crystal	space group	functional	highest zone-centre vibration of the computed cell [cm⁻¹]	energy of mixing from Ag2Te and Ag2Se in the P212121 structure [meV/atom]
triclinic Ag8Te3Se	P1	r2SCAN	169.1	5.175